Computed values

Compound; Symmetry; Method; Result
HfNa2Se2S; C2/m; DFT-r2SCAN; "electron mass (along b) 0.51 m_e; electron mass (at 7° from [101]) 0.57 m_e; electron mass (at 5° from [10−1]) 1.6 m_e"
Zr2Te4O11Cl2; P-1; r2SCAN+rVV10; "electron mass (at 9° from [101]) 1.3 m_e; electron mass (at 10° from [1−1−1]) 1.7 m_e; electron mass (at 9° from [110]) 3.1 m_e"
C2H10CrN2O4; P212121; r2SCAN+U+rVV10; "electron mass (along c) 38 m_e; electron mass (along a) 50 m_e"
K3Tm2BiSe6; C2/m; r2SCAN+rVV10; "electron mass (at 15° from the normal to the ab plane) 0.61 m_e; electron mass (along b) 0.80 m_e; electron mass (at 15° from a) 0.97 m_e"
Ca3B2S6; C2/c; DFT-r2SCAN; "electron mass (at 9° from the normal to the bc plane) 1.0 m_e; electron mass (along b) 1.9 m_e; electron mass (at 9° from c) 6.6 m_e"
ThRb2Br4F2; C2/m; r2SCAN+rVV10; "electron mass (along b) 1.4 m_e; electron mass (at 16° from [10−1]) 1.8 m_e; electron mass (at 22° from [101]) 13 m_e"
La2LuRhO6; P21/c; DFT-r2SCAN; "electron mass (at 2° from the normal to the ab plane) 0.78 m_e; electron mass (at 2° from a) 2.0 m_e; electron mass (along b) 2.0 m_e"
CoTlAsCl6; P312; r2SCAN+U+rVV10; electron mass (in the ab plane) 11 m_e
BiDy2K3Te6; C2/m; r2SCAN+rVV10; "electron mass (at 9° from the normal to the ab plane) 0.69 m_e; electron mass (at 9° from a) 1.1 m_e; electron mass (along b) 1.3 m_e"
ZrGa2Cl6; P21/c; r2SCAN+rVV10; "electron mass (at 2° from c) 1.6 m_e; electron mass (along b) 2.0 m_e; electron mass (at 2° from the normal to the bc plane) 6.8 m_e"
ThCs2Cl4F2; C2/m; r2SCAN+rVV10; "electron mass (along b) 11 m_e; electron mass (at 13° from [10−1]) 16 m_e; electron mass (at 25° from [101]) 27 m_e"
SrKPS4; Pnma; r2SCAN+rVV10; "electron mass (along b) 0.51 m_e; electron mass (along c) 1.3 m_e"